Computed values

Crystal, Symmetry, Case, Functional, Remark, Surface energy [J/m2]
cubic F₆TiY, "Fm3̄m, cubic", "(001) face, 8.2 Å film", r2SCAN meta-GGA, doubtful: the reference from which the result counts may be unsound, 0.37
orthorhombic Hf₃InTi₂, "Cmmm, orthorhombic", "(010) face, 13.2 Å film", SOGGA, doubtful: it includes the strain energy of another functional's geometry, 2.24
hexagonal CuLaMg, "P6̄2m, hexagonal", "(101̄0) face, 6.6 Å film", DFT-LDA, doubtful: it includes the strain energy of another functional's geometry, 1.13
hexagonal PtSnU, "P6̄2m, hexagonal", "(101̄0) face, 6.3 Å film", PET-OMat-S (machine-learned potential), -, 1.09
Co3PtNi2, I41/amd, "(001) surface, 10.5 Å film", SOGGA, doubtful: it includes the strain energy of another functional's geometry, 2.99
Cd2SSe, Pmmn, "(100) surface, 9.7 Å film", PET-OMAD-S (machine-learned potential), -, 0.67
InAuNiSn, C2/m, "(010) surface, 6.2 Å film", vdW-DF-cx, doubtful: it includes the strain energy of another functional's geometry, 1.25
orthorhombic strontium tin oxide, "Pnma, orthorhombic", "(001) face, 8.6 Å film", MACE-MPA-0 (machine-learned potential), -, 1.11
tetragonal Cl₄Cs₂I₂Pd, "I4/mmm, tetragonal", "(100) face, 4.0 Å film", HSE06 hybrid DFT, -, 0.12
LaY2ScIn4, R-3m, "(11-20) surface, 13.1 Å film", PET-OMAD-S (machine-learned potential), -, 0.86
tetragonal AlFe₂, "I4₁/amd, tetragonal", "(001) face, 5.6 Å film", PET-OMat-S (machine-learned potential), -, 1.62
TiNiCuAl, F-43m, "(110) surface, 6.2 Å film", DFT (PBEsol), -, 2.09